First-principles data

orthorhombic Y3Au3Ag3Al2Ga (Imm2, orthorhombic), +2.4% axial strain in the [001] direction by DFT (PBEsol) → lattice parameter a 4.701 Å, b 14.13 Å, c-axis lattice parameter 6.914 Å, ρ_calc 9.438 g/cm^3, mean NN distance 2.854 Å, d_min(Ag–first shell) 2.839 Å